DFT results

sX-LDA run on magnesium boron nitride [P63/m], (0001) surface plane, thickness t = 8.9 Å finished: conduction band minimum below the vacuum level = 2.98 eV